B1 TiC, Cr atom occupying a Ti lattice site, x_Cr = 3.7% by hybrid DFT (HSE06) => average DOS within approximately ±0.4 eV of the Fermi level 0.158 states/eV per atom
scandium aluminum nitride ScAl2N3 (P3m1) by DFT (r2SCAN) => computed largest Eg near the Fermi energy 3.346 eV, computed E_LUMO − E_HOMO 3.346 eV
Sr3Fe3Si2NbO14 (P321), Sb substituting for Si, 1 in 6 by BEEF-vdW (remark: not the ground state) => net μ_spin per cell 44 μ_B, largest local spin magnetic moment μ_spin 3.914 μ_B
TaIr5 intermetallic (Cmmm) by vdW-DF2 => average DOS within approximately ±0.2 eV of the Fermi level 0.708 states/eV per atom